AgCuS in Cmcm, cadmium at the copper position, 1 out of 8 / PBE / substitution energy 0.8 eV
MoReS2Te2 in Imm2, bismuth at the tellurium position (next to 1 Mo and 2 Re), 1 out of 8 / LDA / density of states within about 0.4 eV of the Fermi level 0.395 states/eV per atom
pyrite-type NiS2 in Pa-3, neutral sulfur vacancy, periodic cell with 24 atoms / PBEsol / density of states within about 0.4 eV of the Fermi level 0.697 states/eV per atom / spin polarisation near the Fermi level -2.88 % / net spin moment of the cell 0.598 μB / largest spin moment on one atom 0.403 μB
ordered W0.5Mo0.5STe in Cm, aluminum at the molybdenum position, 1 out of 6 / PET-OMat-S+D3(BJ) (machine-learned potential) / substitution energy 1.9 eV
β-Ge3N4(0001) surface, d_slab = 7.8 Å / PET-OMat-S+D3(BJ) (machine-learned potential) / surface energy 2.3 J/m²
ordered Hf0.5Zr0.5O2(100) surface in Cmmm, d_slab = 13.8 Å / HSE06@PBE / computed smallest direct gap 5.629 eV
TaW(010) surface in Cmmm, d_slab = 13.9 Å / r2SCAN / surface energy 2.9 J/m²
CuCrS2 in R3m, (11-20) surface, 7.0 Å film / PBE / mean distance to the nearest neighbour 2.261 Å / distance between the film's outermost nuclei 5.528 Å / shortest distance between two atoms 2.205 Å
zinc-blende GaAs in F-43m / PBE / lattice constant a 5.747 Å / density 5.062 g/cm³ / mean distance to the nearest neighbour 2.488 Å / mean distance from As to its 4 nearest neighbours 2.488 Å [lab value: a = 5.65 Å (unstrained), density = 5.32 g/cm³ (semi-insulating)]
ZrN(10-10) surface in P63/mmc, d_slab = 11.0 Å / PBEsol / mean distance to the nearest neighbour 2.239 Å / distance between the film's outermost nuclei 9.474 Å / shortest distance between two atoms 2.168 Å
EuSn3 in P4/mmm, neutral europium self-interstitial, periodic cell with 32 atoms / PBEsol / largest shift of a host atom 0.558 Å
6H-CdI2 in P3m1, Se substituting for I (site 3 of 6), 16.7% Se / vdW-DF-cx / net spin moment of the cell 1 μB / largest spin moment on one atom 0.567 μB